Computed values

orthorhombic BaLaAuTe3 [No. 63]
functional: DFT (PBEsol)
average electron effective mass: 0.52 mₑ

rhombohedral K2InBiBr6 [No. 146]
functional: DFT (PBEsol)
average electron effective mass: 0.45 mₑ

rhombohedral NaSr2LiCl6 [No. 146]
functional: vdW-DF2
average electron effective mass: 0.42 mₑ

orthorhombic SnPb3SSe2Te [No. 25]
functional: mBJ
average electron effective mass: 0.19 mₑ

rhombohedral SrBaAsCl [No. 160]
functional: DFT (r2SCAN)
average electron effective mass: 0.47 mₑ

tetragonal ordered Cs0.5Rb1.5Se [No. 115]
functional: r²SCAN-L
average electron effective mass: 0.34 mₑ

Sr3CaPb2Sn2O12 [P1]
functional: hybrid DFT (HSE06)
average electron effective mass: 0.40 mₑ

AgCuCdGeSe4 [I-4]
functional: hybrid DFT (HSE06)
average electron effective mass: 0.09 mₑ